First-principles data

With PET-MAD-S 1.6 (machine-learned potential), we obtain for AsGaIn₆P₂Sb₄ (Cm, No. 8) a ΔEf of -0.25 eV/atom.
With SCAN+rVV10, we obtain for InScSe₂ (C2/m, No. 12) (remark: doubtful: it includes the strain energy of another functional's geometry) a ΔEf of -1.30 eV/atom.
With GGA-PBEsol, we obtain for CaO₆Pb₂Zr (P4mm, No. 99) a ΔEf of -2.12 eV/atom.
Calculations on Al₄CoCu₃ (P4/mmm, No. 123) with rMS-RPBEl (remark: doubtful: it includes the strain energy of another functional's geometry) yield a ΔEf of -0.33 eV/atom.